Computed values

NbAlC2(10-10) surface (R-3m), 9.0 Å thick film by DFT (r2SCAN) => density of electronic states g(E) within roughly 0.2 eV on either side of the Fermi level 0.308 states/eV per atom